First-principles data

SiH3SiH2 adsorbed on Ir(111) already carrying 13.6 F adatoms per square nanometre, 1.03 nm² of surface per periodic cell
functional: rev-vdW-DF2
shortest bond from adsorbate Si to surface Ir: 2.50 Å
shortest bond from adsorbate H to surface Ir: 1.68 Å
longest Si-H bond length within the adsorbate: 1.67 Å
Si-Si bond length within the adsorbate: 2.34 Å

SiF2CH3 adsorbed on Si-terminated IrSi(011) (axes b < a < c)
functional: rev-vdW-DF2
remark: some starts fell apart, so it may be short-lived
shortest bond from adsorbate Si to surface Ir: 2.30 Å
shortest bond from adsorbate Si to surface Si: 2.78 Å
shortest bond from adsorbate F to surface Si: 1.89 Å
C-H bond length within the adsorbate: 1.10 Å
C-Si bond length within the adsorbate: 1.86 Å
longest Si-F bond length within the adsorbate: 1.82 Å